Calculated properties

r2SCAN predicts that Mn substituting for Al at the Σ7 (321)[-111] symmetric tilt grain boundary in CsCl-type RuAl (Al substitutional site, 2.3 Å off the boundary plane, 1 solute/1.00 nm²) (remark: not checked against measurements) has a segregation energy from a substitutional site in bulk RuAl (negative if bound) of 0.04 eV. r2SCAN gives Al-site P at the coincidence interface of RuAl(110) on O-terminated α-quartz SiO$_2$(0001) (solute coverage 1 atom per 1.26 nm², 10:6 coincidence cell, 0° rotation, SiO$_2$ strained 1.1% and -1%) (remark: not checked against measurements; an idealized interface, with no sites tried inside the SiO2; the partner has distorted; may not be fully relaxed; the host has moments that may be an artifact; the interface was relaxed in a higher electronic state) a segregation energy from a substitutional site in bulk RuAl (negative if bound) (most stable site) of -0.42 eV. PBEsol gives Ni substituting for Ru at the RuAl(110)/Si-terminated 3C-SiC(111) coincidence interface (solute coverage 1 atom per 1.64 nm², 13:20 coincidence cell, 16.1° rotation, SiC strained 0.8% and -1.3%) (remark: not checked against measurements; an idealized interface, with no sites tried inside the SiC) a segregation energy from a substitutional site in bulk RuAl (negative if bound) (most stable site) of -0.24 eV. r2SCAN predicts that substitutional Si on Ru sites at the RuAl(110)/TiN(111) interface (N-terminated TiN) (solute on the most open Ru site, one per 1.64 nm², 13:21 cell match, 11.3° rotation, TiN strain 1.7% and -1.2%) (remark: not checked against measurements; an idealized interface, with no sites tried inside the TiN) has a segregation energy from a substitutional site in bulk RuAl (negative if bound) of -0.10 eV.